Calculated properties

[r²SCAN] Zn16SiTe15 (#217), (110) facet (remark: on the Zn4SiTe3 side of (110), C next to Si, H to Si and Zn): energy of CH4's fragments side by side in r2SCAN = -0.88 eV
[r²SCAN] FeSi-type RuSi (#198), (100) facet (remark: on (100), nearest to Ru): energy of CH4's fragments side by side in r2SCAN = 0.41 eV
[r²SCAN] HfRuTe (#216), (110) facet (remark: on (110), next to Hf and Ru): energy of CH4's fragments side by side in r2SCAN = -0.41 eV
[r²SCAN] DyCu4Ag (F-43m), (111) surface (remark: on the Dy side of (111), nearest to Cu and Dy): energy of CH4's fragments side by side in r2SCAN = 0.19 eV